DFT results

A (100) film of CuBiO3 (about 10 Å thick (on the ordered crystal's own axes), with As for the outermost Bi) was studied in PBEsol, where its mean distance to the nearest neighbour equals 1.910 Å, its height between the outermost atoms equals 8.541 Å and its distance from a replaced site to the nearest atom of the rest of the film equals 1.801 Å.

Within HSE06, the (010) facet of NbAlCa2O6 (space group P21/c) (slab thickness = 5.4 Å) is found to have a mean distance to the nearest neighbour of 1.907 Å, a distance between the film's outermost nuclei of 4.809 Å and a shortest distance between two atoms of 1.747 Å.

The (010) facet of CdSr2Sb2 (space group Cmc21) (slab thickness = 8.8 Å) was studied in HSE06, where its mean distance to the nearest neighbour equals 3.044 Å, its distance between the film's outermost nuclei equals 6.655 Å and its shortest distance between two atoms equals 2.837 Å.

The (10-10) facet of In5Sr (space group P6/mmm) (slab thickness = 13.4 Å) was studied in r2SCAN, where its mean distance to the nearest neighbour equals 3.113 Å, its distance between the film's outermost nuclei equals 11.95 Å and its shortest distance between two atoms equals 2.991 Å.

The (100) surface of Ga2AlP3 (space group C2) (5.8 Å film) was studied in r2SCAN, where its mean distance to the nearest neighbour equals 2.333 Å, its distance between the film's outermost nuclei equals 4.245 Å and its shortest distance between two atoms equals 2.314 Å.

Within PBEsol, the (111) facet of NpCs2Br6 (space group Fm-3m) (slab thickness = 19.0 Å) is found to have a mean distance to the nearest neighbour of 2.974 Å, a distance between the film's outermost nuclei of 15.82 Å and a shortest distance between two atoms of 2.730 Å.

Within PBEsol, a (10-10)-oriented slab of Sn2Hf6Ge (ca. 13 Å thick, in the ordered crystal's own setting, outermost Sn sites occupied by Pb) is found to have a mean distance to the nearest neighbour of 2.790 Å, a height between the outermost atoms of 11.54 Å and a distance from a replaced site to the nearest atom of the rest of the film of 2.908 Å.

The (001) surface of FeAl5 (space group Pmma) (13.9 Å film) was studied in r2SCAN, where its mean distance to the nearest neighbour equals 2.490 Å, its distance between the film's outermost nuclei equals 13.04 Å and its shortest distance between two atoms equals 2.414 Å.

The (10-10) facet of SnCdCl6 (space group R-3) (slab thickness = 9.0 Å) was studied in HSE06, where its mean distance to the nearest neighbour equals 2.410 Å, its distance between the film's outermost nuclei equals 10.65 Å and its shortest distance between two atoms equals 2.277 Å.

Within r2SCAN, the (100) surface of CeS2 (space group P4/nmm) (8.0 Å film) is found to have a mean distance to the nearest neighbour of 2.705 Å, a distance between the film's outermost nuclei of 8.670 Å and a shortest distance between two atoms of 2.589 Å.

Within r2SCAN, the (010) facet of MoW4Ta2 (space group Cm) (slab thickness = 6.7 Å) is found to have a mean distance to the nearest neighbour of 2.702 Å, a distance between the film's outermost nuclei of 4.548 Å and a shortest distance between two atoms of 2.650 Å.

Within r2SCAN, the (11-20) facet of AlV2C (space group R3m) (slab thickness = 5.8 Å) is found to have a mean distance to the nearest neighbour of 2.127 Å, a distance between the film's outermost nuclei of 4.566 Å and a shortest distance between two atoms of 1.953 Å.